Computed values

According to LDA+U, TiAlI6 in R3 has a maximum spin magnetic moment on a single atom of 0.763 Bohr magnetons.

According to HSE, a freestanding sheet of CrFeBr6 (remark: not the ground state; doubtful) has a maximum spin magnetic moment on a single atom of 4.013 Bohr magnetons.